AlBN2 (P3m1) | PBE | formation energy -0.9 eV/atom
Cs2CrFeCl6 (C2/m) | SevenNet-l3i5 (machine-learned potential) | G_VRH 4.47 GPa | Hill-averaged Young's modulus 12.45 GPa | max. Γ phonon freq. (computed cell) 244.3 cm^-1 | isotropic Poisson ratio (VRH) 0.394 | longitudinal wave speed cL in a polycrystal 2.720 km s⁻¹ | vt (polycrystal) 1.139 km s⁻¹
SiSn (Amm2), (010) surface, 16.9 Å layer with hydrogen surface passivation | LDA | IP 4.5 eV
diamond cubic Si (Fd-3m), Ge substituting for Si, 1 in 32 | LDA (remark: doubtful: it includes the strain energy of another functional's geometry) | substitution energy 0.0 eV
NaTl-type LiZn (Fd-3m), (111) surface, d_slab = 14.0 Å | PBE | N(E) within ~0.2 eV of EF 0.416 states/eV per atom
ScAl3N4 (P-43m) | PBE | CBM effective mass 0.71 m_0
Zn3SSeTe (P3m1), neutral Zn antisite on the Te site (Zn(Te)), periodic cell with 24 atoms | PBEsol | average displacement of first-nearest-neighbor atoms away from the defect site -0.062 Å | greatest distance moved by any host atom 0.099 Å
Ga2Al2PNSb2 (P2) | optB86b-vdW | formation energy -0.2 eV/atom
BePbAs2 (R3m) | PBE | calculated band gap 0.0 eV
TaWS4 (C2/m), isolated sheet, 1L | PBE+D3(BJ) | formation energy -1.0 eV/atom
ZrW2TiC4 (C2/m) | PBE | cell parameter a 10.43 Å | lattice parameter b 3.117 Å | cell length c 5.467 Å | theoretical density 10.52 g cm⁻³ | mean nearest-neighbour (NN) spacing 2.163 Å | angle between the a and c axes of the conventional cell 99.76 degrees
In2CO (P-6m2), (11-20) surface, 7.7 Å film | LDA | IP 4.9 eV
LaPt2Zn (P63/mmc) | PBEsol | formation energy -0.9 eV/atom
CdGeBrCl5, isolated sheet | PBE (remark: doubtful) | electron affinity (EA) 5.0 eV
Sn2GeBi3Sb3Se12, isolated sheet | PBEsol | work function Φ 5.5 eV
Zr4AgCu (C2/m), (100) surface, d_slab = 17.1 Å | LDA (remark: doubtful: it includes the strain energy of another functional's geometry) | surface energy per unit area 2.4 J/m^2
Sc4AlInN6 (Cmmm) | r²SCAN0 (remark: doubtful: it includes the strain energy of another functional's geometry) | enthalpy of mixing ΔH_mix from the I4/mmm end members Sc2InN3 and Sc2AlN3 20.18 meV atom⁻¹
SnGeS2 (Pmc21), isolated sheet, 4 layers thick | LDA (remark: doubtful) | electron affinity (EA) 3.6 eV
Ge2Si3 (C2/m), (001) surface, 10.6 Å layer with hydrogen surface passivation | LDA | electron affinity (EA) 3.8 eV
thortveitite-type Cd2V2O7 | PET-OMat-S (machine-learned potential) | G_VRH 24.53 GPa | Hill-averaged Young's modulus 66.83 GPa | isotropic Poisson ratio (VRH) 0.362 | longitudinal wave speed cL in a polycrystal 5.051 km s⁻¹ | vt (polycrystal) 2.348 km s⁻¹ | θD from the mean sound velocity 320.1 K
Ga2AlAsSb2 (Imm2) | PET-OMat-S+D3(BJ) (machine-learned potential) | θD from the mean sound velocity 279.5 K
alpha-PbF2 (Pnma), (010) surface, d_slab = 3.9 Å | PBE | electron affinity (EA) 2.5 eV
TiTa3Nb2N6 (Pm), neutral vacancy on the Ta sublattice (V(Ta)) (site 3 of 3), 24 atoms per supercell, pure elements as reference | PET-OMAD-S (machine-learned potential) | formation enthalpy 1.8 eV
Cd4HgS5 (R3m) | PET-OMat-S+D3(BJ) (machine-learned potential) | min. optical phonon freq. at Γ (imag. as negative) 22.44 cm^-1
Bi3Te2Se (P3m1), S substituting for Se (3-fold site), 12.5% S | PBE+D3(BJ) | cell parameter a 4.349 Å | cell length c 23.23 Å | average bond length at the dopant site (3 nearest neighbors) 2.812 Å | change in cell volume per atom -0.515 %
MoNiP (P-62m), neutral Mo vacancy, 27-atom cell | PBE | N(E) within ~0.4 eV of EF 0.602 states/eV per atom
1T-HfS2 (P-3m1) | optB88-vdW (remark: doubtful: it includes the strain energy of another functional's geometry) | formation energy -1.8 eV/atom
Bi2Sb4Se2Te7 (P1), Sn dopant on a Bi site (Sn(Bi)) (next to 2 Se and 4 Te), 1 out of 4 | rev-vdW-DF2 (remark: doubtful: it includes the strain energy of another functional's geometry) | substitution energy 0.1 eV
Sn2S3Te (P21/m) | r2SCAN (remark: doubtful: it includes the strain energy of another functional's geometry) | formation energy -0.4 eV/atom
Si7Ge (P-43m) | PET-OMat-S (machine-learned potential) | vt (polycrystal) 4.676 km s⁻¹ | θD from the mean sound velocity 560.1 K
rutile VO2, (100) surface, d_slab = 11.4 Å | PBEsol (remark: doubtful) | surface energy per unit area 0.7 J/m^2
PtPdTe2S2 (Pm), Br dopant on a Te site (Br(Te)) (3-fold site), 1 out of 8 | PBE+D3(BJ) | cell parameter a 4.724 Å | lattice parameter b 3.805 Å | average bond length at the dopant site (3 nearest neighbors) 2.599 Å | change in cell volume per atom 0.768 %